Computed values

| Compound | Case | Method | Remark | Quadrupole coupling C_Q of ¹⁷O [MHz] | Field-gradient asymmetry η |
|---|---|---|---|---|---|
| a-InGaO (In:Ga = 1:5) | O atom (bonded to 3 Ga; 3.23 Å from the defect) at an O vacancy (charge 0; the missing O was bonded to 3 Ga; nearest metals Ga at 1.5 Å, Ga at 1.5 Å, Ga at 3.4 Å, Ga at 3.7 Å and Ga at 3.7 Å) | r²SCAN | such values missed their lab check; a learned potential made the glass; includes a lasting rearrangement of the glass | 5.80 | 0.10 |